Simulation summary

rev-vdW-DF2 with HSE06 band edges run on GaAl3P4 (P-43m), Pb on Al's site, an ordered alloy, with the pure elements as reservoirs (remark: not checked against measurements) finished: formation energy with Fermi level in mid gap = 2.43 eV, most stable charge with Fermi level in mid gap = 1 e
r2SCAN + harmonic transition-state theory run on Si0.5Ge0.5(001)/SiO2 interface with Si0.5Ge0.5 pseudomorphically strained to Si, Si dangling bond (backed by two Si and one Ge, a model of the Pb1 centre) near the interface, 1.0 Å into the Si0.5Ge0.5 from interface 1, total charge -1, reaction: Si-H + H in a bond of the channel → bare Si + H2 (remark: one path at one site in one model; the bonds that change differ from those named; the products have a lower arrangement; only H's modes are counted; no tunnelling; the same calculation in HSE06 missed its lab check) finished: kinetic isotope effect on the reverse rate, hydrogen over deuterium (at 125 °C) = 3.4, kinetic isotope effect on the reverse rate, hydrogen over deuterium (at 400 °C) = 2.5